cubic TiFeIrAl (space group #216) by r2SCAN => frequency of the strongest IR mode 279 1/cm, integrated IR intensity (strongest peak) 3368 km/mol, IR intensity summed over all modes 4043 km/mol, highest polar longitudinal optical phonon frequency 368 1/cm
hexagonal KZnAs (space group #187) by r²SCAN+rVV10 and r²SCAN => frequency of the strongest IR mode 248 1/cm, integrated IR intensity (strongest peak) 423 km/mol, IR intensity summed over all modes 535 km/mol, highest polar longitudinal optical phonon frequency 274 1/cm
tetragonal MgIn$_2$GeN$_4$ (space group #121) by r2SCAN => frequency of the strongest IR mode 524 1/cm, integrated IR intensity (strongest peak) 3396 km/mol, IR intensity summed over all modes 7545 km/mol, highest polar longitudinal optical phonon frequency 722 1/cm
cubic NiGaCr$_4$S$_8$ (space group #216) by r²SCAN and PBEsol+U => frequency of the strongest IR mode 329 1/cm, integrated IR intensity (strongest peak) 1521 km/mol, IR intensity summed over all modes 3163 km/mol, highest polar longitudinal optical phonon frequency 397 1/cm
CaMn2P2 (space group I4/mmm) by r²SCAN+U and HSE06 => frequency of the strongest IR mode 273 1/cm, integrated IR intensity (strongest peak) 1145 km/mol, IR intensity summed over all modes 2301 km/mol, highest polar longitudinal optical phonon frequency 327 1/cm
trigonal CaMn$_2$Sb$_2$ (space group #164) by r²SCAN+rVV10 and HSE06 => frequency of the strongest IR mode 188 1/cm, integrated IR intensity (strongest peak) 467 km/mol, IR intensity summed over all modes 980 km/mol, highest polar longitudinal optical phonon frequency 225 1/cm
monoclinic Y$_2$Zr$_2$O$_7$ (space group #12) by r2SCAN => frequency of the strongest IR mode 505 1/cm, integrated IR intensity (strongest peak) 2314 km/mol, IR intensity summed over all modes 11533 km/mol, highest polar longitudinal optical phonon frequency 910 1/cm
rhombohedral Ba$_6$Sc$_2$W$_3$O$_{18}$ (space group #166) by r2SCAN => frequency of the strongest IR mode 229 1/cm, integrated IR intensity (strongest peak) 13212 km/mol, IR intensity summed over all modes 34612 km/mol, highest polar longitudinal optical phonon frequency 864 1/cm
Ba2Zr3S8 (space group C2/m) by r²SCAN+rVV10 and r²SCAN => frequency of the strongest IR mode 136 1/cm, integrated IR intensity (strongest peak) 1449 km/mol, IR intensity summed over all modes 8862 km/mol, highest polar longitudinal optical phonon frequency 374 1/cm
orthorhombic RbGaH$_2$ (space group #62) by r2SCAN => frequency of the strongest IR mode 1476 1/cm, integrated IR intensity (strongest peak) 1388 km/mol, IR intensity summed over all modes 4440 km/mol, highest polar longitudinal optical phonon frequency 1598 1/cm
rhombohedral Cs$_2$Cu$_3$HfF$_{12}$ (space group #166) by r²SCAN and HSE06 => frequency of the strongest IR mode 540 1/cm, integrated IR intensity (strongest peak) 1026 km/mol, IR intensity summed over all modes 3873 km/mol, highest polar longitudinal optical phonon frequency 595 1/cm
4H-SnS$_2$ by r²SCAN+rVV10 and r²SCAN => frequency of the strongest IR mode 209 1/cm, integrated IR intensity (strongest peak) 976 km/mol, IR intensity summed over all modes 1183 km/mol, highest polar longitudinal optical phonon frequency 359 1/cm
monoclinic Tl$_2$Ti$_4$O$_9$ (space group #12) by r2SCAN => frequency of the strongest IR mode 425 1/cm, integrated IR intensity (strongest peak) 4875 km/mol, IR intensity summed over all modes 22009 km/mol, highest polar longitudinal optical phonon frequency 922 1/cm
triclinic Sr$_2$CoTeO$_6$ (space group #2) by r²SCAN+U and HSE06 => frequency of the strongest IR mode 638 1/cm, integrated IR intensity (strongest peak) 907 km/mol, IR intensity summed over all modes 6573 km/mol, highest polar longitudinal optical phonon frequency 747 1/cm
tetragonal Fe$_2$TeO$_6$ (space group #136) by r²SCAN+U and HSE06 => frequency of the strongest IR mode 612 1/cm, integrated IR intensity (strongest peak) 2389 km/mol, IR intensity summed over all modes 9149 km/mol, highest polar longitudinal optical phonon frequency 774 1/cm
La3OsO7 (space group Cmcm) by r²SCAN and HSE06 => frequency of the strongest IR mode 251 1/cm, integrated IR intensity (strongest peak) 1893 km/mol, IR intensity summed over all modes 13125 km/mol, highest polar longitudinal optical phonon frequency 693 1/cm